Calculated properties

P_Se point defect in 1L Janus MoSSe (2H), free-standing / DFT-HSE06 (remark: such sites, shapes and spins missed their lab check) / d(P–Mo) to the nearest neighbour at q = -1: 2.43 Å / Bader charge on P (q = -1): -0.51 e